Computed values

Calculations on low-density amorphous InGaZnO<sub>4</sub> (5.24 g/cm³) with an O vacancy (168-atom sample no. 2) with HISS + transition-state theory with r2SCAN prefactors (remark: a learned potential made the glass; not checked against measurements) yield a log₁₀(D / cm² s⁻¹) in charge state +2 at 100 °C of -23.4, a log₁₀(D / cm² s⁻¹) in charge state +2 at 200 °C of -18.9, a log₁₀(D / cm² s⁻¹) in charge state +2 at 300 °C of -16.0 and a log₁₀(D / cm² s⁻¹) in charge state +2 at 400 °C of -13.9.

Calculations on H_i in a-Ga-Zn-O (Ga:Zn = 1:5) (mean over samples) with r2SCAN + transition-state theory (remark: a learned potential made the glass; the activation energy is too high, to judge by measurements) yield a log10 defect diffusivity (cm²/s), 100 °C, E<sub>F</sub> at conduction band minimum, trapping at q = -1 of -17.0, a log10 defect diffusivity (cm²/s), 200 °C, E<sub>F</sub> at conduction band minimum, trapping at q = -1 of -13.6, a log10 defect diffusivity (cm²/s), 300 °C, E<sub>F</sub> at conduction band minimum, trapping at q = -1 of -11.5 and a log10 defect diffusivity (cm²/s), 400 °C, E<sub>F</sub> at conduction band minimum, trapping at q = -1 of -10.0.

With HSE06 (relaxed in HSE06) + transition-state theory with r2SCAN prefactors, we obtain for H_i in a-In-Zn-O (In:Zn = 1:5) (mean over samples) (remark: a learned potential made the glass; the activation energy is too high, to judge by measurements) a log₁₀(D / cm² s⁻¹) in charge state +1 at 100 °C of -16.7, a log₁₀(D / cm² s⁻¹) in charge state +1 at 200 °C of -13.5, a log₁₀(D / cm² s⁻¹) in charge state +1 at 300 °C of -11.4 and a log₁₀(D / cm² s⁻¹) in charge state +1 at 400 °C of -9.9.

With HSE06 (relaxed in HSE06) + transition-state theory with r2SCAN prefactors, we obtain for an O vacancy in amorphous In-Ga-Zn oxide (In:Ga:Zn = 1:2:1) (171-atom sample no. 1) (remark: a learned potential made the glass; not checked against measurements) a log10 defect diffusivity (cm²/s), 100 °C, E<sub>F</sub> at conduction band minimum, trapping at q = 0 of -21.7, a log10 defect diffusivity (cm²/s), 200 °C, E<sub>F</sub> at conduction band minimum, trapping at q = 0 of -17.2, a log10 defect diffusivity (cm²/s), 300 °C, E<sub>F</sub> at conduction band minimum, trapping at q = 0 of -14.3 and a log10 defect diffusivity (cm²/s), 400 °C, E<sub>F</sub> at conduction band minimum, trapping at q = 0 of -12.2.

Calculations on H_i in a-In-Ga-O (In:Ga = 1:5) (180-atom sample no. 6) with DD-PBE0 + transition-state theory with r2SCAN prefactors (remark: a learned potential made the glass; the activation energy is too high, to judge by measurements) yield a log₁₀(D / cm² s⁻¹) in charge state +1 at 100 °C of -22.1, a log₁₀(D / cm² s⁻¹) in charge state +1 at 200 °C of -17.8, a log₁₀(D / cm² s⁻¹) in charge state +1 at 300 °C of -14.9 and a log₁₀(D / cm² s⁻¹) in charge state +1 at 400 °C of -12.8.

Calculations on interstitial H in amorphous In-Ga-Zn oxide (In:Ga:Zn = 2:1:1) (mean over samples) with DD-PBE0 + transition-state theory with r2SCAN prefactors (remark: a learned potential made the glass; the activation energy is too high, to judge by measurements) yield a log10 defect diffusivity (cm²/s), 100 °C, E<sub>F</sub> at conduction band minimum, trapping at q = -1 of -18.8, a log10 defect diffusivity (cm²/s), 200 °C, E<sub>F</sub> at conduction band minimum, trapping at q = -1 of -15.1, a log10 defect diffusivity (cm²/s), 300 °C, E<sub>F</sub> at conduction band minimum, trapping at q = -1 of -12.7 and a log10 defect diffusivity (cm²/s), 400 °C, E<sub>F</sub> at conduction band minimum, trapping at q = -1 of -11.0.

Calculations on interstitial H in amorphous Ga-Zn oxide (Ga:Zn = 5:1) (mean over samples) with DD-PBE0 + transition-state theory with r2SCAN prefactors (remark: a learned potential made the glass; the activation energy is too high, to judge by measurements) yield a log10 defect diffusivity (cm²/s), 100 °C, E<sub>F</sub> at conduction band minimum, trapping at q = -1 of -29.2, a log10 defect diffusivity (cm²/s), 200 °C, E<sub>F</sub> at conduction band minimum, trapping at q = -1 of -23.2, a log10 defect diffusivity (cm²/s), 300 °C, E<sub>F</sub> at conduction band minimum, trapping at q = -1 of -19.3 and a log10 defect diffusivity (cm²/s), 400 °C, E<sub>F</sub> at conduction band minimum, trapping at q = -1 of -16.6.

Calculations on H_i in a-Ga-Zn-O (Ga:Zn = 2:1) (168-atom sample no. 6) with HSE06 + transition-state theory with r2SCAN prefactors (remark: a learned potential made the glass; the activation energy is too high, to judge by measurements) yield a log₁₀(D / cm² s⁻¹) in charge state +1 at 100 °C of -18.7, a log₁₀(D / cm² s⁻¹) in charge state +1 at 200 °C of -15.0, a log₁₀(D / cm² s⁻¹) in charge state +1 at 300 °C of -12.6 and a log₁₀(D / cm² s⁻¹) in charge state +1 at 400 °C of -10.9.

With HSE06 (relaxed in HSE06) + transition-state theory with r2SCAN prefactors, we obtain for an O vacancy in amorphous In-Ga oxide (In:Ga = 1:2) (180-atom sample no. 8) (remark: a learned potential made the glass; not checked against measurements; corrected for the glass's own relaxation; a lower path may be missing) a log₁₀(D / cm² s⁻¹) in charge state +2 at 100 °C of -28.0, a log₁₀(D / cm² s⁻¹) in charge state +2 at 200 °C of -22.1, a log₁₀(D / cm² s⁻¹) in charge state +2 at 300 °C of -18.2 and a log₁₀(D / cm² s⁻¹) in charge state +2 at 400 °C of -15.5.

With HSE06 + transition-state theory with r2SCAN prefactors, we obtain for V_O defect in amorphous In<sub>2</sub>O<sub>3</sub> (180-atom sample no. 2) (remark: a learned potential made the glass; not checked against measurements; corrected for the glass's own relaxation) a log₁₀(D / cm² s⁻¹) in charge state +2 at 100 °C of -14.4, a log₁₀(D / cm² s⁻¹) in charge state +2 at 200 °C of -11.7, a log₁₀(D / cm² s⁻¹) in charge state +2 at 300 °C of -9.9 and a log₁₀(D / cm² s⁻¹) in charge state +2 at 400 °C of -8.8.

With HISS + transition-state theory with r2SCAN prefactors, we obtain for oxygen vacancy (V_O) in amorphous gallium zinc oxide with Ga:Zn = 1:2 (156-atom sample no. 7) (remark: a learned potential made the glass; not checked against measurements; corrected for the glass's own relaxation) a log10 defect diffusivity (cm²/s), 100 °C, E<sub>F</sub> at conduction band minimum, trapping at q = 0 of -32.0, a log10 defect diffusivity (cm²/s), 200 °C, E<sub>F</sub> at conduction band minimum, trapping at q = 0 of -24.8, a log10 defect diffusivity (cm²/s), 300 °C, E<sub>F</sub> at conduction band minimum, trapping at q = 0 of -20.2 and a log10 defect diffusivity (cm²/s), 400 °C, E<sub>F</sub> at conduction band minimum, trapping at q = 0 of -16.9.

With HISS + transition-state theory with r2SCAN prefactors, we obtain for missing oxygen atom in amorphous In-Ga-Zn oxide with In, Ga and Zn in the atomic ratio 1:1:2 (162-atom sample no. 7) (remark: a learned potential made the glass; not checked against measurements; corrected for the glass's own relaxation) a log10 defect diffusivity (cm²/s), 100 °C, E<sub>F</sub> at conduction band minimum, trapping at q = 0 of -24.8, a log10 defect diffusivity (cm²/s), 200 °C, E<sub>F</sub> at conduction band minimum, trapping at q = 0 of -19.6, a log10 defect diffusivity (cm²/s), 300 °C, E<sub>F</sub> at conduction band minimum, trapping at q = 0 of -16.2 and a log10 defect diffusivity (cm²/s), 400 °C, E<sub>F</sub> at conduction band minimum, trapping at q = 0 of -13.8.

With r2SCAN + transition-state theory, we obtain for interstitial H in amorphous In-Ga-Zn-O with an In:Ga:Zn atomic ratio of 1:1:4 (156-atom sample no. 1) (remark: a learned potential made the glass; the activation energy is too high, to judge by measurements) a log₁₀(D / cm² s⁻¹) in charge state +1 at 100 °C of -15.8, a log₁₀(D / cm² s⁻¹) in charge state +1 at 200 °C of -12.8, a log₁₀(D / cm² s⁻¹) in charge state +1 at 300 °C of -10.7 and a log₁₀(D / cm² s⁻¹) in charge state +1 at 400 °C of -9.3.

With HSE06 (relaxed in HSE06) + transition-state theory with r2SCAN prefactors, we obtain for H_i in a-In-Zn-O (In:Zn = 2:1) (168-atom sample no. 7) (remark: a learned potential made the glass; the activation energy is too high, to judge by measurements) a log₁₀(D / cm² s⁻¹) in charge state +1 at 100 °C of -18.5, a log₁₀(D / cm² s⁻¹) in charge state +1 at 200 °C of -15.1, a log₁₀(D / cm² s⁻¹) in charge state +1 at 300 °C of -12.8 and a log₁₀(D / cm² s⁻¹) in charge state +1 at 400 °C of -11.1.

With HISS + transition-state theory with r2SCAN prefactors, we obtain for interstitial H in amorphous In-W oxide (In:W = 14:1) (156-atom sample no. 1) (remark: a learned potential made the glass; the activation energy is too high, to judge by measurements) a log₁₀(D / cm² s⁻¹) in charge state +1 at 100 °C of -21.6, a log₁₀(D / cm² s⁻¹) in charge state +1 at 200 °C of -17.4, a log₁₀(D / cm² s⁻¹) in charge state +1 at 300 °C of -14.6 and a log₁₀(D / cm² s⁻¹) in charge state +1 at 400 °C of -12.7.

Calculations on an O vacancy in amorphous In-Zn oxide (In:Zn = 1:2) (mean over samples) with HSE06 (relaxed in HSE06) + transition-state theory with r2SCAN prefactors (remark: a learned potential made the glass; not checked against measurements) yield a log10 defect diffusivity (cm²/s), 100 °C, E<sub>F</sub> at conduction band minimum, trapping at q = 0 of -17.4, a log10 defect diffusivity (cm²/s), 200 °C, E<sub>F</sub> at conduction band minimum, trapping at q = 0 of -14.0, a log10 defect diffusivity (cm²/s), 300 °C, E<sub>F</sub> at conduction band minimum, trapping at q = 0 of -11.9 and a log10 defect diffusivity (cm²/s), 400 °C, E<sub>F</sub> at conduction band minimum, trapping at q = 0 of -10.3.